Crystal, System, Theory, Remark, Binding energy (positive if bound) relative to 2 separate atoms of interstitial F 5.1 Å into the GaN (Fermi level at mid-gap of GaN) [eV], Binding energy (positive if bound) relative to 2 separate atoms of interstitial F 5.1 Å into the GaN (Fermi level at the CBM of GaN) [eV]
an N vacancy with added 2 F near the interface of Al2O3 on GaN(0001), "0.9 Å into the GaN from interface 2, the N face, (000-1), of GaN against Al2O3", HSE, one site in one model; includes a wider rearrangement of the stack; its depth differs with its charge; not checked against measurements, 8.20, 4.99